{"compound": "silver aluminate", "space_group": "#160", "method": "r2SCAN meta-GGA", "remark": "doubtful", "hole mass (harmonic mean over directions) [m_e]": 1.415}
{"compound": "magnesium zinc oxide Mg₂ZnO₃", "space_group": "#12", "method": "DFT (PBE)", "hole mass (harmonic mean over directions) [m_e]": 1.394}
{"compound": "InGa2Al2As5", "space_group": "Imm2", "method": "DFT (PBE)", "hole mass (harmonic mean over directions) [m_e]": 0.340}
{"compound": "ordered Ga₀.₂₅Al₀.₇₅Sb", "space_group": "#9", "method": "DFT (PBEsol)", "hole mass (harmonic mean over directions) [m_e]": 0.132}
{"compound": "ordered Ge₀.₂₅Si₀.₇₅O₂", "space_group": "#10", "system": "+2% biaxial strain in the (001) plane", "method": "DFT (PBE)", "hole mass (harmonic mean over directions) [m_e]": 1.329, "energy relative to the unstrained cell [meV/atom]": 10.14, "mean in-plane stress, positive in tension [GPa]": 9.861}
{"compound": "GaB₂As₃", "space_group": "#44", "method": "PW91", "hole mass (harmonic mean over directions) [m_e]": 0.200}
{"compound": "ordered Li₃OCl₀.₅Br₀.₅", "space_group": "#123", "system": "+2% biaxial strain in the (001) plane, other dimensions held", "method": "DFT-LDA", "remark": "doubtful", "hole mass (harmonic mean over directions) [m_e]": 1.083}
{"compound": "AsI3", "space_group": "R-3", "method": "r2SCAN+D3(BJ)", "hole mass (harmonic mean over directions) [m_e]": 1.335}
{"compound": "scandium niobate", "space_group": "#119", "method": "DFT (PBE)", "hole mass (harmonic mean over directions) [m_e]": 1.899}
{"compound": "lead cadmium sulfide PbCdS₂", "space_group": "#160", "method": "r2SCAN meta-GGA", "hole mass (harmonic mean over directions) [m_e]": 0.993}
{"compound": "Mg2GeZnO4", "space_group": "P4mm", "method": "AM05", "hole mass (harmonic mean over directions) [m_e]": 1.474}
{"compound": "magnesium calcium zinc oxide MgCaZnO₃", "space_group": "#156", "method": "DFT (PBE)", "remark": "doubtful", "hole mass (harmonic mean over directions) [m_e]": 1.290}
{"compound": "Sc2GeSb2Se7", "space_group": "P-3m1", "method": "DFT (PBEsol)", "hole mass (harmonic mean over directions) [m_e]": 0.715}
{"compound": "ordered Pb₃Hg₀.₅Zn₀.₅S₄", "space_group": "#10", "method": "DFT (PBE)", "hole mass (harmonic mean over directions) [m_e]": 0.627}
{"compound": "α-gallium nitride", "expt.": "hole mass = 0.6 m_e (hexagonal, 298 K)", "method": "DFT (PBEsol)", "hole mass (harmonic mean over directions) [m_e]": 0.408}
{"compound": "wurtzite zinc oxide", "expt.": "hole mass = 0.59 m_e (wurtzite)", "method": "PW91", "hole mass (harmonic mean over directions) [m_e]": 0.483}